First-principles data

According to DFT (PBEsol), Mg2GaAl3O8 (Cm) (+2.4% uniaxial strain along [010], other dimensions held) has a hole effective mass m_h* harmonically averaged over directions of 1.143 mₑ, an E_strained − E_unstrained of 4.562 meV per atom and a uniaxial tensile stress (negative in compression) of 6.327 GPa.

According to DFT (PBEsol), YTaO4 (I-4m2) has a hole effective mass m_h* harmonically averaged over directions of 2.883 mₑ.

At the DFT-LDA level, orthorhombic MgGeN2 (Pna21) (-2% biaxial strain in the (001) plane) shows a hole effective mass m_h* harmonically averaged over directions of 0.664 mₑ, an E_strained − E_unstrained of 10.86 meV per atom and an average in-plane stress (tensile positive) of -7.602 GPa.

According to r2SCAN meta-GGA, SrCaHfTiO6 (F-43m) (remark: doubtful) has a hole effective mass m_h* harmonically averaged over directions of 1.209 mₑ.

At the PBE+D3(BJ) level, ordered AlP0.25As0.5Sb0.25 (Cm) shows a hole effective mass m_h* harmonically averaged over directions of 0.247 mₑ.

According to DFT (PBE), hexagonal BaTiO3 (P63/mmc) (+2% uniaxial strain along [0001], other dimensions held) has a hole effective mass m_h* harmonically averaged over directions of 3.590 mₑ and a uniaxial tensile stress (negative in compression) of 5.487 GPa.

At the DFT (PBE) level, ordered AlAs0.5Sb0.5 (P3m1) (+2% uniaxial deformation along [0001]) (remark: doubtful: the gap is so narrow that the bands may be inverted) shows a hole effective mass m_h* harmonically averaged over directions of 0.177 mₑ.

According to DFT (PBEsol), Al2ScYN4 (P2/m) has a hole effective mass m_h* harmonically averaged over directions of 0.463 mₑ.

At the RPBE level, HfSi7C8 (P3m1) shows a hole effective mass m_h* harmonically averaged over directions of 0.829 mₑ.

At the r2SCAN meta-GGA level, barium iron niobate (Fm-3m) (remark: doubtful) shows a hole effective mass m_h* harmonically averaged over directions of 0.699 mₑ.

According to DFT-LDA, GaBiAu2O4 (P-3m1) has a hole effective mass m_h* harmonically averaged over directions of 0.425 mₑ.

At the PBE+D3(BJ) level, K2GeBr6 (P4/mnc) (in the unit cell of K2SnBr6) (remark: doubtful) shows a hole effective mass m_h* harmonically averaged over directions of 1.373 mₑ.

According to revTPSS, NbGaC2 (P6_3mc) has a hole effective mass m_h* harmonically averaged over directions of 0.753 mₑ.

According to DFT (PBE), ordered Ta0.5Nb0.5N (Imm2) has a hole effective mass m_h* harmonically averaged over directions of 0.176 mₑ, a G_H of 243.2 GPa, a VRH-averaged elastic modulus E of 584.0 GPa, an isotropic Poisson ratio (VRH) of 0.201 and a polycrystalline longitudinal elastic wave velocity v_l of 7.528 km s⁻¹.

At the DFT (PBEsol) level, AgAsO2 (C2/m) shows a hole effective mass m_h* harmonically averaged over directions of 3.077 mₑ.

At the DFT (PBE) level, GeYSbS4 (I-4m2) (remark: doubtful: the gap is so narrow that the bands may be inverted) shows a hole effective mass m_h* harmonically averaged over directions of 0.080 mₑ.

At the PBE+D3(BJ) level, Al2SeS (P-6m2) shows a hole effective mass m_h* harmonically averaged over directions of 0.514 mₑ, a G_H of 19.90 GPa, a VRH-averaged elastic modulus E of 49.58 GPa, a c11 of 102.4 GPa and a c12 of 27.71 GPa.

According to GLLB-SC, Zr2GeSiO8 (I-4) (+2% biaxial strain in the (100) plane) has a hole effective mass m_h* harmonically averaged over directions of 1.727 mₑ.

According to r2SCAN meta-GGA, Ba3Si6N2O12 (P-3) (-1% uniaxial deformation along [1-100]) (remark: doubtful) has a hole effective mass m_h* harmonically averaged over directions of 1.925 mₑ.

According to r2SCAN meta-GGA, Al4PN3 (Cm) has a hole effective mass m_h* harmonically averaged over directions of 0.401 mₑ.

At the GFN1-xTB (tight binding) level, a two-dimensional crystal of ordered W0.5Mo0.5S2 (both in-plane lattice constants changed by +1%) shows a hole effective mass m_h* harmonically averaged over directions of 1.075 mₑ, an E_strained − E_unstrained of 2.296 meV per atom and a mean in-plane 2D stress (positive = tensile) of 1.184 N/m.

According to DFT (PBE), Ag3Cu3N2 (P-4m2) (-0.75% uniaxial strain along [110]) has a hole effective mass m_h* harmonically averaged over directions of 0.266 mₑ, an E_strained − E_unstrained of 0.146 meV per atom and a uniaxial tensile stress (negative in compression) of -0.348 GPa.

At the DFT (PBEsol) level, Ti2HfPb3O9 (P4/mmm) shows a hole effective mass m_h* harmonically averaged over directions of 0.418 mₑ.

According to DFT (PBE), zuktamrurite (iron diphosphide) (remark: doubtful) has a hole effective mass m_h* harmonically averaged over directions of 1.669 mₑ.